According to DFT (r2SCAN), AsPO5 in C2/c has a stiffness matrix element C46 of 12.1 GPa.
At the DFT (r2SCAN) level, WMoRh4 in C2/m shows a stiffness matrix element C11 of 445 GPa, a stiffness matrix element C12 of 260 GPa, a stiffness matrix element C13 of 157 GPa, a stiffness matrix element C22 of 420 GPa, a stiffness matrix element C23 of 245 GPa and a stiffness matrix element C33 of 486 GPa.
At the DFT (r2SCAN) level, FeNi7 in Fm-3m shows a stiffness matrix element C11 of 300 GPa, a stiffness matrix element C12 of 172 GPa and a stiffness matrix element C44 of 143 GPa.
According to DFT (r2SCAN), LaAu6Al3 in P1 has a stiffness matrix element C24 of -7.5 GPa, a stiffness matrix element C25 of -9.1 GPa, a stiffness matrix element C26 of -9.0 GPa, a stiffness matrix element C34 of 10.4 GPa, a stiffness matrix element C35 of 1.6 GPa and a stiffness matrix element C36 of -3.3 GPa.
At the DFT (r2SCAN) level, CsCl-type LaHg in Pm-3m shows a stiffness matrix element C11 of 71.3 GPa, a stiffness matrix element C12 of 48.1 GPa and a stiffness matrix element C44 of 23.0 GPa.
According to DFT (r2SCAN), YPd2Au in P4/mmm has a stiffness matrix element C11 of 188 GPa, a stiffness matrix element C12 of 120 GPa, a stiffness matrix element C13 of 101 GPa, a stiffness matrix element C33 of 200 GPa, a stiffness matrix element C44 of 48.7 GPa and a stiffness matrix element C66 of 75.0 GPa.
At the DFT (r2SCAN) level, CoCN2 in P63/mmc shows a stiffness matrix element C11 of 149 GPa, a stiffness matrix element C12 of 69.6 GPa, a stiffness matrix element C13 of 94.9 GPa, a stiffness matrix element C33 of 437 GPa and a stiffness matrix element C44 of 19.9 GPa.
According to DFT (r2SCAN), YScSi in I4/mmm has a stiffness matrix element C11 of 132 GPa, a stiffness matrix element C12 of 48.8 GPa, a stiffness matrix element C13 of 38.6 GPa, a stiffness matrix element C33 of 183 GPa, a stiffness matrix element C44 of 52.6 GPa and a stiffness matrix element C66 of 71.8 GPa.
At the DFT (r2SCAN) level, Zr5Au3S in P63/mcm shows a stiffness matrix element C11 of 241 GPa, a stiffness matrix element C12 of 101 GPa, a stiffness matrix element C13 of 98.2 GPa, a stiffness matrix element C33 of 188 GPa and a stiffness matrix element C44 of 42.5 GPa.
At the DFT (r2SCAN) level, La3NiGeS7 in P1 shows a stiffness matrix element C11 of 92.0 GPa, a stiffness matrix element C12 of 45.9 GPa, a stiffness matrix element C13 of 46.2 GPa, a stiffness matrix element C22 of 104 GPa, a stiffness matrix element C23 of 46.6 GPa and a stiffness matrix element C33 of 104 GPa.
According to DFT (r2SCAN), Y2NiRh2Si3 in Amm2 has a stiffness matrix element C11 of 264 GPa, a stiffness matrix element C12 of 101 GPa, a stiffness matrix element C13 of 101 GPa, a stiffness matrix element C22 of 232 GPa, a stiffness matrix element C23 of 88.9 GPa and a stiffness matrix element C33 of 252 GPa.
According to DFT (r2SCAN), MoRh2Pd in Pmmn has a stiffness matrix element C44 of 100 GPa, a stiffness matrix element C55 of 94.5 GPa and a stiffness matrix element C66 of 83.0 GPa.
According to DFT (r2SCAN), Sr3Ru4O12 in I4/mmm has a stiffness matrix element C11 of 309 GPa, a stiffness matrix element C12 of 144 GPa, a stiffness matrix element C13 of 76.9 GPa, a stiffness matrix element C33 of 352 GPa, a stiffness matrix element C44 of 91.0 GPa and a stiffness matrix element C66 of 77.0 GPa.
At the DFT (r2SCAN) level, BaCu4Ga6 in P-6m2 shows a stiffness matrix element C11 of 130 GPa, a stiffness matrix element C12 of 55.6 GPa, a stiffness matrix element C13 of 56.7 GPa, a stiffness matrix element C33 of 132 GPa and a stiffness matrix element C44 of 46.9 GPa.
According to r²SCAN+rVV10, CsAuTe in Pmma has a stiffness matrix element C44 of 5.6 GPa, a stiffness matrix element C55 of 13.2 GPa and a stiffness matrix element C66 of 10.9 GPa.
At the DFT (r2SCAN) level, KNaLaNbO5 in P4/nmm shows a stiffness matrix element C11 of 176 GPa, a stiffness matrix element C12 of 39.8 GPa, a stiffness matrix element C13 of 46.0 GPa, a stiffness matrix element C33 of 111 GPa, a stiffness matrix element C44 of 30.8 GPa and a stiffness matrix element C66 of 28.6 GPa.
At the DFT (r2SCAN) level, Sc3RuPd2Ga3 in P-62m shows a stiffness matrix element C11 of 206 GPa, a stiffness matrix element C12 of 110 GPa, a stiffness matrix element C13 of 94.6 GPa, a stiffness matrix element C33 of 143 GPa and a stiffness matrix element C44 of 45.2 GPa.
According to DFT (r2SCAN), SrF3 in P21/m has a stiffness matrix element C46 of -4.3 GPa.
At the DFT (r2SCAN) level, Cr8ZnAl3 in P4/mmm shows a stiffness matrix element C11 of 231 GPa, a stiffness matrix element C12 of 64.1 GPa, a stiffness matrix element C13 of 55.9 GPa, a stiffness matrix element C33 of 192 GPa, a stiffness matrix element C44 of 137 GPa and a stiffness matrix element C66 of 140 GPa.
At the DFT (r2SCAN) level, Zr2FeIr9 in P4/mmm shows a stiffness matrix element C11 of 434 GPa, a stiffness matrix element C12 of 221 GPa, a stiffness matrix element C13 of 225 GPa, a stiffness matrix element C33 of 443 GPa, a stiffness matrix element C44 of 203 GPa and a stiffness matrix element C66 of 210 GPa.
According to r²SCAN+rVV10, Co2PdTa4S12 in C2/m has a stiffness matrix element C46 of -1.1 GPa.
At the r²SCAN+rVV10 level, C5H7N3OS2 in P-1 shows a stiffness matrix element C44 of 12.2 GPa, a stiffness matrix element C55 of 13.9 GPa, a stiffness matrix element C66 of 9.5 GPa, a stiffness matrix element C14 of -0.1 GPa, a stiffness matrix element C15 of -3.4 GPa and a stiffness matrix element C16 of 3.5 GPa.
At the r²SCAN+U+rVV10 level, MnBC5O5Cl2 in Fdd2 shows a stiffness matrix element C44 of 0.5 GPa, a stiffness matrix element C55 of 3.6 GPa and a stiffness matrix element C66 of 4.3 GPa.
According to r²SCAN+rVV10, Th3As4 in I-43d has a stiffness matrix element C11 of 187 GPa, a stiffness matrix element C12 of 63.5 GPa and a stiffness matrix element C44 of 54.8 GPa.
At the DFT (r2SCAN) level, Er2(C2O4)(HPO3)2·4H2O in P-1 shows a stiffness matrix element C44 of 22.3 GPa, a stiffness matrix element C55 of 18.2 GPa, a stiffness matrix element C66 of 31.5 GPa, a stiffness matrix element C14 of -0.4 GPa, a stiffness matrix element C15 of 6.0 GPa and a stiffness matrix element C16 of -8.5 GPa.
According to DFT (r2SCAN), MgPt2Ga2 in Pmmn has a stiffness matrix element C44 of 47.7 GPa, a stiffness matrix element C55 of 59.0 GPa and a stiffness matrix element C66 of 33.7 GPa.
According to DFT (r2SCAN), MgAs4 in P41212 has a stiffness matrix element C11 of 78.9 GPa, a stiffness matrix element C12 of 36.4 GPa, a stiffness matrix element C13 of 29.0 GPa, a stiffness matrix element C33 of 96.2 GPa, a stiffness matrix element C44 of 31.6 GPa and a stiffness matrix element C66 of 39.8 GPa.
According to DFT (r2SCAN), Y4Au3Ga in Pmm2 has a stiffness matrix element C44 of 46.7 GPa, a stiffness matrix element C55 of 3.4 GPa and a stiffness matrix element C66 of 49.9 GPa.
At the r²SCAN+U level, Mn2Fe3Sb(PO4)6 in R3 shows a stiffness matrix element C15 of -0.4 GPa.
At the r²SCAN+rVV10 level, C14H21NO in P21 shows a stiffness matrix element C44 of 9.3 GPa, a stiffness matrix element C55 of 3.7 GPa, a stiffness matrix element C66 of 9.6 GPa, a stiffness matrix element C15 of 1.0 GPa, a stiffness matrix element C25 of -2.1 GPa and a stiffness matrix element C35 of -0.4 GPa.
According to r²SCAN+rVV10, Au(O2)F in C2221 has a stiffness matrix element C44 of 28.3 GPa, a stiffness matrix element C55 of 24.7 GPa and a stiffness matrix element C66 of 6.8 GPa.
According to r²SCAN+rVV10, Ba2GeTe5 in Cm has a stiffness matrix element C46 of -0.3 GPa.